DFT results

We ran r2SCAN on N at the Σ9 (114)[1-10] symmetric tilt grain boundary in fcc Ir (interstitial, 3.19 solute atoms per nm²) (remark: a lower structure may exist) and found that its minimum N-Ir distance is 1.97 Å, its Bader partial charge on the N solute is -0.89 e and its additional expansion perpendicular to the boundary plane vs. the clean boundary is 0.14 Å.